Calculations on S5TaV (Pm) (at a pressure of 6 GPa) with DFT-PBE yield a V/N of 19 Å³ per atom. With MACE-MPA-0 (machine-learned potential), we obtain for HfSi4W (P2/c) a V/N of 15 Å³ per atom.